With DFT-LDA, we obtain for BaSrMgH6 (P3m1) a calculated band gap of 2.57 eV.

With hybrid DFT (HSE06), we obtain for ZrCuGaSe3 (#63) a calculated band gap of 0.95 eV.

With r²SCAN+D3(BJ)+SOC, we obtain for La5Ag4 (#12) a calculated band gap of 0.00 eV.

Calculations on the (1 0 0) TlInF3 surface (#139) (8.6 Å film) with HSEsol yield a calculated band gap of 3.50 eV.

With DFT (r2SCAN), we obtain for a thin film exposing the (110) face of Co2PtNi2 (about 7 Å thick (on the ordered crystal's own axes), with Mn for the outermost Pt) a calculated band gap of 0.00 eV.

With DFT (PBEsol), we obtain for the (11-20) ordered InP0.5As0.25Sb0.25 surface (#156) (4.3 Å film) a calculated band gap of 1.70 eV.

Calculations on the (11-20) KLi2AsBr6 surface (#148) (10.0 Å film) with hybrid DFT (HSE06) yield a calculated band gap of 3.42 eV.

Calculations on the (0 0 1) Lu4Hf3O12 surface (#2) (12.4 Å film) with DFT (PBEsol) yield a calculated band gap of 3.23 eV.

Calculations on V8Mo4Cr (#12) with hybrid DFT (HSE06) yield a calculated band gap of 0.00 eV.

With hybrid DFT (HSE06), we obtain for AgPtCu10 (I4/mmm) a calculated band gap of 0.00 eV.

Calculations on TiGa2 (#141) with HSEsol yield a calculated band gap of 0.00 eV.

Calculations on the (1 1 0) ZrPdIn2 surface (#123) (9.1 Å film) with DFT (r2SCAN) yield a calculated band gap of 0.00 eV.